Simulation summary

HSE06 ΔSCF on r2SCAN+rVV10 geometries run on dried a-SiO2 with strained, exposed Si atoms and 1.4 free OH groups per nm², I atom (in HfI4; bonded to Hf, and to Si of the surface) of reacted HfI4 (inserted into a surface Si-O bond), coverage 0.69 per nm² (remark: its lab check passed, but had no case like this; one small patch, and a learned potential made the glass; the surface is metastable, as it has a lower form; other products may be lower) finished: binding energy E_b of the iodine 3d5/2 level with respect to the vacuum level of the surface without adsorbates (calibrated to one measured line) = 626.29 eV
r2SCAN+rVV10 run on bare Ru(0001), inhibitor layer of (dimethylamino)trimethylsilane (bound by SiMe3(NMe2) → SiC5H14N* + ½ H2), 1.57 nm² cell (remark: this method missed its lab check on layers' densities and losses) finished: ΔE_rxn per added molecule, 0 → 0.6 nm⁻² = -1.65 eV, ΔE_rxn per added molecule, 0.6 → 1.3 nm⁻² = -1.39 eV, ΔE_rxn per added molecule, 1.3 → 1.9 nm⁻² = -1.24 eV, ΔE_rxn per added molecule, 1.9 → 2.5 nm⁻² = -0.09 eV
r2SCAN ΔSCF on r2SCAN+rVV10 geometries run on clean NiSi(010) (Pnma setting, b the shortest axis), surface Ni atom (bonded to 5 Si, and to 2 Si of the adsorbate; 0.3 Å above the adsorbate-free surface's top heavy atom) beside intact adsorbed Si2H6, coverage 0.89 per nm² (remark: its lab check passed, but had no case like this; the thin slab distorts; the surface is metastable, as it has a lower form; at best metastable, as a reacted form is lower) finished: E_B(Ni 2p3/2) − E_B(substrate Ni 2p3/2) = -0.25 eV, initial-state component of the Ni 2p3/2 binding energy shift with respect to the substrate line = -0.07 eV, screening component of the substrate-referenced nickel 2p3/2 binding-energy shift = -0.18 eV
binary-encounter-Bethe (BEB) theory on Hartree-Fock orbitals with an ωB97M-V threshold run on gaseous WO(NMe2)2, name: bis(dimethylamido)oxotungsten (remark: not checked against measurements; Hartree-Fock's electronic state may differ from DFT's) finished: total ionisation cross section σ_ion for 8 eV electrons = 0.534 Å², total ionisation cross section σ_ion for 10 eV electrons = 1.21 Å², total ionisation cross section σ_ion for 12 eV electrons = 2.12 Å², total ionisation cross section σ_ion for 15 eV electrons = 3.82 Å², total ionisation cross section σ_ion for 20 eV electrons = 8.03 Å², total ionisation cross section σ_ion for 30 eV electrons = 14.6 Å²